Computed values

Bi2Te3 in R-3m, sheet, 2 layers by LDA → E<sub>vac</sub> − E<sub>CBM</sub> 4.72 eV [experiment: Bi2Te3 (R-3m): electron affinity 5.2 eV]
MgZnO2 in R-3m, (10-10) surface, 4.4 Å film by HSE06@PBE → E<sub>vac</sub> − E<sub>CBM</sub> 3.12 eV